According to PBEsol, Y₃Sn₃Ge (Cmcm, #63) (remark: doubtful: the cell and its end members may not have kept one structure) has a mixing energy relative to Y₃Ge₄ and Y₃Sn₄ in the Cmcm structure of 39.31 meV/atom.
According to BLYP, Y3Sn2Ge2 (Cmcm) (remark: doubtful: it includes the strain energy of another functional's geometry) has a mixing energy relative to Y₃Ge₄ and Y₃Sn₄ in the Cmcm structure of 2.856 meV/atom.